Computed values

DD-PBE0 on HSE06 geometries gives the Y_{Al}–Zn_{Al} pair in α-aluminum(III) oxide (charge +2, spin 3/2, about C1 symmetry) (remark: the ground state is unsure) a net spin magnetization summed over all Al sites of -0.07 electrons, a net spin magnetization summed over all O sites of 3.04 electrons, a net spin magnetization summed over all Y sites of 0.01 electrons and a net spin magnetization summed over all Zn sites of 0.01 electrons.